Simulation summary

crystal & symmetry & case & method & density of states within about 0.4 eV of the Fermi level [states/eV per atom] \\
\hline
tetragonal Ga1 Ge1 V4 & P4/mmm, no. 123 & As on the Ge site, 1 out of 4 & r2SCAN+SOC & 0.689 \\